α-GeTe, C substitutional on Te (CTe) by r2SCAN+rVV10 → shortest C–Ge separation, defect charge -2 2.07 Å, C dopant offset from the lattice site at q = -2 0.59 Å